DFT results

At the RPBE//rev-vdW-DF2 level, the elementary step Hf(NH)Cl4* → Hf(NH)Cl3* + Cl* at the Hf/N-terminated (100) surface of HfN (remark: this method puts whole depositions too far uphill; the program warned about an electronic state) shows a reaction energy (each species adsorbed separately) of -0.41 eV.

According to HSE06 ΔSCF on r2SCAN+rVV10 geometries, a C atom (in C6H18HfN3; bonded to 3 H and N; one of 6 alike) of the adsorbed product of the step O-H* + Hf(NMe2)4 → O-Hf(NMe2)3* + HNMe2 on amorphous HfO2 with 6.7 OH per nm² (coverage 0.84 per nm²) (remark: not checked against measurements; one small patch, and a learned potential made the glass; the product may have lower forms) has a core-level C 1s binding-energy shift (relative to C bonded to 3 H and N in gaseous Hf(NMe2)4) of -0.77 eV.

According to transition-state theory on r2SCAN+rVV10, the reaction Si-H + H2S → Si-SH + H2 of one molecule with one Si-H bond in hydrogenated amorphous SiCN with 39 atomic percent hydrogen (simulated as Si36N22C28H54) (at one 1.49 Å bond picked as typical, with the attacked Si bonded to H at 1.49, N at 1.73, N at 1.78 and C at 1.95 Å, and the leaving H to 1 Si) (remark: not checked against measurements; the glass is a bond-switching model; no tunnelling or back reaction) has a log10 of the prefactor in s⁻¹ (including the zero-point term, 900 °C) of 11.4.

According to r2SCAN with HSE06 band edges, the C interstitial (C(i)) in alpha-Si3N4 (remark: a lower state may be missing; a charge may not be stable; the carriers may be the host's own; a further charge may be stable) has a highest stable charge of 4 e.